Simulation summary

Q: What does DFT (r2SCAN) give for a free-standing 0.45 nm diameter [110] nanowire of Nb (Im-3m) (4 atoms per repeat) (remark: magnetic here, unlike the bulk, perhaps spuriously; another spin state competes)?
A: The N(EF) is 0.592 states/(eV atom).

Q: What does PBEsol + non-self-consistent spin-orbit coupling on rescaled r²SCAN geometries give for a freestanding nanowire (growth direction [100], diameter 0.47 nm) of RuSi (Pm-3m) (4 atoms per repeat, as Ru2Si2)?
A: The N(EF) is 1.13 states/(eV atom).

Task: estimate the PBEsol on rescaled r²SCAN geometries result for a free-standing (111) nanofilm (thickness 2.45 nm) of CoSi2 (Fm-3m) (24 atomic layers, both faces Si-terminated and cut 0.77 Å above the next Co layer).
Answer: N(EF) 0.461 states/(eV atom)

Q: What does PBEsol on rescaled r²SCAN geometries give for a free-standing (110) nanofilm (thickness 0.57 nm) of Al2Cu (I4/mcm) (5 atomic layers, both faces Al-terminated and cut 1.35 Å above the next Al layer, with 4.9 O atoms/nm² adsorbed in an ordered layer on the top face)?
A: The density of states at the Fermi energy per conductor atom is 0.256 states/(eV atom).

Q: What does RPBE on rescaled r²SCAN geometries give for a freestanding nanowire (growth direction [001], diameter 0.74 nm) of NiSi (Pnma) (20 atoms per repeat, as Ni10Si10) (remark: partly reconstructed from the ideal cut)?
A: The N(EF) is 0.610 states/(eV atom).

Q: What does DFT (r2SCAN) give for a free-standing (100) nanofilm (thickness 0.41 nm) of Au (Fm-3m) (2 atomic layers)?
A: The N(EF) is 0.319 states/(eV atom).

Q: What does PBEsol on rescaled r²SCAN geometries give for a free-standing (10-10) nanofilm (thickness 0.74 nm) of VSi2 (P6_222) (11 atomic layers, both faces Si-terminated and cut 0.64 Å above the next Si layer)?
A: The N(EF) is 0.537 states/(eV atom).

Q: What does PBEsol on rescaled r²SCAN geometries give for a free-standing 0.5 nm thick (001) film of TiSi (Pnma) (8 atomic layers, both faces Si/Ti-terminated and cut 1.13 Å above the next Si/Ti layer)?
A: The N(EF) is 0.716 states/(eV atom).

Task: estimate the PBEsol + non-self-consistent spin-orbit coupling on rescaled r²SCAN geometries result for a free-standing 0.9 nm thick (0001) film of Pd2Si (P-62m) (5 atomic layers, both faces Pd/Si-terminated and cut 1.75 Å above the next Pd/Si layer).
Answer: N(EF) 0.167 states/(eV atom)

Task: estimate the PBEsol + non-self-consistent spin-orbit coupling on rescaled r²SCAN geometries result for a freestanding nanowire (growth direction [111], diameter 0.57 nm) of AlRh (Pm-3m) (10 atoms per repeat, as Al5Rh5).
Answer: Fermi-level density of states D(EF) after broadening (EF lying in the energy gap) 0.457 states/(eV atom)

Q: What does RPBE on rescaled r²SCAN geometries give for a freestanding nanowire (growth direction [100], diameter 0.81 nm) of NbAs (I4_1md) (10 atoms per repeat, as Nb5As5)?
A: The N(EF) is 0.302 states/(eV atom).

Q: What does RPBE on rescaled r²SCAN geometries give for a freestanding nanowire (growth direction [100], diameter 1.06 nm) of Ta (Im-3m) (16 atoms per repeat) (remark: run without spin, though it may be magnetic)?
A: The N(EF) is 1.45 states/(eV atom).